Simulation summary

According to r²SCAN+rVV10, a free-standing (101) film of 8 cation layers cut from polar orthorhombic (Pca21) ZrO2 (polar axis c, with 1 × (O replaced by N on the positive face and H⁺ added on the negative face) per 37 Å² cell) (remark: not checked against measurements) has an average M–O_2c bond length on the positive polar face of 2.00 Å, an average Bader charge of 2-fold coordinated O on the positive polar surface of -1.25 e, an average M–O_3c bond length on the positive polar face of 2.14 Å and an average Bader charge of 3-fold coordinated O on the positive polar surface of -1.32 e.
According to DD-PBE0, an O vacancy in amorphous Ga-Zn oxide (Ga:Zn = 1:5) (150-atom sample no. 7, Fermi level at the conduction band minimum, against ½O2) (remark: a learned potential made the glass; not checked against measurements; corrected for the glass's own relaxation) has a formation energy at the most stable site in charge state +2 of 3.38 eV.
At the PBEsol + Landauer transport level, the fcc Rh Σ3(112)[1$\bar{1}$0] symmetric tilt GB with H solute (interstitial, 5.65 solute atoms/nm²) (remark: the same calculation in r2SCAN missed its lab check on pure metals' clean boundaries; may not be converged) shows a RA_doped − RA_clean of -0.017 fΩ m², a specific resistance of 0.369 fΩ m², a mean reflection coefficient for electrons of 45.8 % and a Landauer conductance per unit area of 1.243 ×10¹⁵ S/m².
At the LAK on r²SCAN geometries level, an O atom (bonded to 1 In and 2 Ga; 3.22 Å from the defect) at an O vacancy (charge +2; the missing O was bonded to 1 In and 2 Ga; nearest metals In at 1.8 Å, Ga at 1.9 Å, Ga at 2.2 Å, Ga at 3.5 Å and Zn at 3.7 Å) in amorphous oxide with a metal composition of In:Ga:Zn = 1:2:1 (remark: such values missed their lab check; a learned potential made the glass; includes a lasting rearrangement of the glass) shows a ¹⁷O NMR quadrupolar coupling parameter C_Q of 4.31 MHz.
According to HSE06-D3//r²SCAN+rVV10, HCHO on fluorinated monoclinic HfO$_2$($\bar{1}$11) with 18.3 F/nm² (molecular adsorbate, areal density 0.76 nm⁻²) (remark: not checked against measurements; the surface is metastable, as it has a lower form; a bond of the surface opens) has a ΔE$_{ads}$ (negative means binding) of -0.96 eV.
According to r²SCAN+rVV10, the reaction Sn (second layer) + Ge (top layer) → Sn (top layer) + Ge (second layer) (direct exchange between the top two layers; the two bonded atoms swap places directly, with no adatom or vacancy to help) on clean Si(001)-2×1, with its top layer of Ge (2.36 nm² cell) (remark: a bare dimer is flat rather than buckled in some state) has a ΔZPE‡ of -0.03 eV and a ZPE correction to the reaction energy of 0.00 eV.
According to RPBE//rev-vdW-DF2, SiClF/Mo$_5$Si$_3$(110) (Si-terminated) (remark: the same calculation in rev-vdW-DF2 missed its lab check) has a ΔE$_{form}$ (ref. HF(g), SiH$_4$(g), HCl(g), H$_2$(g)) of -2.26 eV.
At the ωB97M-V/SMD//B3LYP-D4 level, the aqueous cleavage of the Si-N bond of Si(NH2)3-NH2 (a cluster model of silicon nitride) by acid hydrolysis with H3O⁺ (3 further explicit waters, etchant at 1 mol/L, associative path) (remark: this method missed its lab check) shows an electronic energy of the product complex relative to the isolated reactants of -216.3 kJ mol⁻¹.